Calculated properties

Task: estimate the rev-vdW-DF2 result for CH$_{4}$_ad on the NiAl(110) facet terminated by both Al and Ni and already bearing CH$_{3}$ at a surface density of 5.3 nm⁻² (0.94 nm² surface supercell) (remark: this method missed its lab check on clean surfaces).
Answer: adsorption energy (negative values indicate binding) -0.17 eV and change in E$_{ads}$ with respect to the pristine surface (positive = less strongly bound) -0.05 eV

Task: estimate the optB88-vdW//rev-vdW-DF2 result for Cu(hfac)(cod) adsorbed on Al-terminated θ-CuAl2(001) (cod: 1,5-cyclooctadiene, hfac: hexafluoroacetylacetonate) (remark: the same calculation in rev-vdW-DF2 missed its lab check; a bond is so stretched that an adsorbate may be little more than its pieces; some starts fell apart, so it may be short-lived).
Answer: adsorption energy (negative values indicate binding) -3.44 eV and formation energy referenced to solid Cu and gas-phase CH$_{4}$, H$_{2}$O, HF and H$_{2}$ 14.12 eV

Task: estimate the r²SCAN+rVV10 result for CO2 adsorbed on Si(111), with one CH3 on each top Si atom (coverage 0.87 per nm², intact) (remark: not checked against measurements; at best metastable, as a reacted form is lower in r2SCAN+rVV10).
Answer: E$_{ads}$ (negative for stable adsorption) -0.16 eV

Task: estimate the ωB97M-V//r²SCAN+rVV10 result for OsCp2 adsorbed on hydroxylated α-Al2O3(0001), with 15.3 bridging OH per nm² (coverage 0.73 per nm², intact) (remark: not checked against measurements).
Answer: E$_{ads}$ (negative for stable adsorption) -0.93 eV

Q: What does r²SCAN+rVV10 give for Pt(MeCp)Me3 adsorbed on amorphous Si3N4 with 4.3 NH2 and 4.3 NH per nm² (molecular adsorption, coverage 0.86 nm⁻²) (remark: not checked against measurements; one small patch, and a learned potential made the glass; the surface is metastable, as it has a lower form)?
A: The E$_{ads}$ (negative for stable adsorption) is -0.78 eV.

Task: estimate the RPBE//rev-vdW-DF2 result for CF$_{3}$CHO adsorbed on the Ru(0001) surface (remark: the same calculation in rev-vdW-DF2 missed its lab check).
Answer: adsorption energy (negative values indicate binding) -0.44 eV and formation energy w.r.t. H$_{2}$O(g) + CH$_{4}$(g) + HF(g) + H$_{2}$(g) 4.87 eV

Task: estimate the RPBE-D3//r²SCAN+rVV10 result for aniline adsorbed on a free monolayer of WSe2 (molecular adsorption, coverage 0.66 nm⁻²) (remark: not checked against measurements).
Answer: E$_{ads}$ (negative for stable adsorption) -0.70 eV

Q: What does CCSD(T)-corrected RPA+rSE//r²SCAN+rVV10 give for RuO$_{4}$ adsorption on the bare alpha-quartz SiO$_{2}$(0001) slab capped by siloxane bridges (molecular adsorption, coverage 0.70 nm⁻²) (remark: not checked against measurements)?
A: The E$_{ads}$ (negative for stable adsorption) is -0.33 eV.

Task: estimate the RPBE//rev-vdW-DF2 result for NH$_{3}$(ads) on Ir(111) (1.9 CH3C5H4/nm² preadsorbed) (1.61 nm² surface supercell) (remark: the same calculation in rev-vdW-DF2 missed its lab check on clean surfaces).
Answer: adsorption energy (negative values indicate binding) -0.18 eV

Q: What does optB88-vdW//rev-vdW-DF2 give for CH2CNH adsorbed on Hf/N-terminated HfN(100) (remark: the same calculation in rev-vdW-DF2 missed its lab check)?
A: The adsorption energy (negative values indicate binding) is -2.71 eV and the formation energy relative to CH$_{4}$(g), NH$_{3}$(g) and H$_{2}$(g) is 1.52 eV.

Q: What does ωB97M-V//r²SCAN+rVV10 give for the HfF$_{4}$/α-MoO$_{3}$(010) adsorption system, bare surface (molecular adsorption, coverage 0.77 nm⁻²) (remark: not checked against measurements)?
A: The E$_{ads}$ (negative for stable adsorption) is -0.84 eV.

Q: What does HSE06-D3//r²SCAN+rVV10 give for adsorbed Si$_{2}$Cl$_{6}$ on an isolated S-deficient MoS$_{2}$ monolayer, one out of every 16 upper-face S atoms being absent (molecular adsorption, coverage 0.72 nm⁻²) (remark: not checked against measurements)?
A: The E$_{ads}$ (negative for stable adsorption) is -0.88 eV.

Q: What does r²SCAN+rVV10//rev-vdW-DF2 give for PF$_{3}$ adsorbed on Rh(111) already carrying 4.0 CO adsorbates per square nanometre (1.01 nm² surface supercell) (remark: the same calculation in rev-vdW-DF2 missed its lab check on clean surfaces; the slab's lower magnetic state isn't used)?
A: The adsorption energy (negative values indicate binding) is -2.26 eV and the change in E$_{ads}$ with respect to the pristine surface (positive = less strongly bound) is 0.02 eV.

Q: What does rev-vdW-DF2//r²SCAN+rVV10 give for AlCl3 adsorbed at the bare (100) facet of MgO (molecular adsorption, coverage 0.71 nm⁻²) (remark: not checked against measurements; counts from the monomer, though the vapour can be largely dimers)?
A: The E$_{ads}$ (negative for stable adsorption) is -2.54 eV.

Task: estimate the r²SCAN+rVV10 result for iPrOH adsorbed on bare rutile SnO2(110) (coverage 0.78 per nm², intact) (remark: depends on the slab's thickness).
Answer: E$_{ads}$ (negative for stable adsorption) -2.11 eV

Q: What does rev-vdW-DF2 give for the Si(CH$_{3}$)$_{3}$(OC(CH$_{3}$)(CHC(CH$_{3}$)(O)))/Mo(110) adsorption system (remark: this method missed its lab check)?
A: The adsorption energy (negative values indicate binding) is -3.37 eV and the formation energy w.r.t. CH$_{4}$(g) + H$_{2}$O(g) + SiH$_{4}$(g) + H$_{2}$(g) is 2.33 eV.